Computed values

Calculations on hexagonal ZrCo₃BeB (space group P6/mmm, No. 191) with r²SCAN yield an enthalpy of formation of -0.4 eV per atom. With r²SCAN, we obtain for trigonal YRu₂O₆ (space group P3̄1m, No. 162) a magnetic moment per atom of 0.0 Bohr magnetons per atom. With r²SCAN, we obtain for orthorhombic TaBeB (space group Pnma, No. 62) a K0 of 240 GPa. With r2SCAN+rVV10, we obtain for Cs2TlAsCl6 (space group Fm-3m) a density of 3.92 g cm⁻³, a decomposition energy ΔEd (compound minus competing phases) of 33 meV per atom and an E_coh per atom of 3.05 eV per atom.